DFT results

Task: estimate the r²SCAN result for CuAuO2 (C2/m).
Answer: reflectance at a wavelength of 450 nm 34 %, reflectance at a wavelength of 550 nm 39 %, reflectance at a wavelength of 633 nm 41 % and reflectance at a wavelength of 650 nm 41 %

Task: estimate the r²SCAN result for HfRuSi2 (Immm).
Answer: reflectance at a wavelength of 450 nm 40 %, reflectance at a wavelength of 550 nm 43 %, reflectance at a wavelength of 633 nm 45 % and reflectance at a wavelength of 650 nm 45 %